Calculated properties

triclinic PtC2N2H8Cl2 [P-1] by r2SCAN+rVV10 => energy above hull 158 meV/atom, cohesive energy 3.90 eV/atom, density 3.61 g/cm³, formation energy with spin-orbit coupling -0.403 eV/atom
cubic Ag2Sc6CO [Fm-3m] by r2SCAN => unscreened plasma energy of free electrons 2.20 eV, lowest plasmon 5.21 eV, sunlight absorbed by an opaque piece 55 %, daylight through a 10 nm film 30 %, mean interband ε2 from 800 to 2500 nm 16